First-principles data

When Ti₂Al (P6₃/mmc) is calculated with r2SCAN, the crystallographic density Dx is 4.13 g/cc, the cohesive energy Ec is 4.66 eV per atom and the total density of states (TDOS) at EF is 1.005 per eV per atom.
When Co3VSe4 (R3m) is calculated with r2SCAN+rVV10, the volume per atom is 20.2 Å³/atom.
We ran r2SCAN on Mg₂Ru₅Sn₃ (I4/m) and found that its magnetic moment is 0.00 μB/atom.
When CsGaSn (P4/nmm) is calculated with a learned potential, on a structure that the potential relaxed and DFT didn't, the volume after relaxation with a machine-learning interatomic potential instead of DFT is 33.58 Å³/atom, the ΔEf with both energy and relaxation from an ML potential instead of DFT is -0.241 eV per atom and the energy relative to competing phases from a machine-learning potential, on a geometry optimized with the potential but not with DFT is 35 meV/atom.
We ran r2SCAN on Na₂S (P4/nmm) and found that its formation energy from the elements is -1.20 eV per atom. Experimentally, Na2S (Fm-3m) has a formation enthalpy of -364.8 kJ/mol (298 K).
We ran r2SCAN on TiNiB (Pnma) and found that its crystallographic density Dx is 6.28 g/cc, its decomposition energy (negative if stable) is 109 meV/atom, its cohesive energy Ec is 5.85 eV per atom and its total density of states (TDOS) at EF is 0.78 per eV per atom.
When LuBr₃ (R3̄) is calculated with HSE06+D3, the calculated smallest direct gap is 5.39 eV, the crystallographic density Dx is 5.42 g/cc and the decomposition energy (negative if stable) is -378 meV/atom. Measurements on LuBr3 (R-3) find a density of 5.17 g/cm³ (given as specific gravity).
When Rb4Cr3Cl10 (P-1) is calculated with r2SCAN+U+rVV10, the crystallographic density Dx is 3.08 g/cc and the decomposition energy (negative if stable) is 27 meV/atom.